Calculated properties

1. BaF6 (space group Fddd): r2SCAN density ρ 3.47 g/cm^3, decomposition energy ΔE_d (compound minus competing phases) 91 meV/atom, cohesive energy 2.77 eV/atom
2. CsHfF5 (space group Pnma): r2SCAN density ρ 4.99 g/cm^3, decomposition energy ΔE_d (compound minus competing phases) 49 meV/atom, cohesive energy 5.45 eV/atom
3. MgNH (space group P4/nmm): rev-vdW-DF2 density ρ 1.94 g/cm^3, decomposition energy ΔE_d (compound minus competing phases) 20 meV/atom
4. ScHSe (space group P-6m2): r2SCAN+rVV10 density ρ 5.03 g/cm^3, decomposition energy ΔE_d (compound minus competing phases) -74 meV/atom, cohesive energy 4.54 eV/atom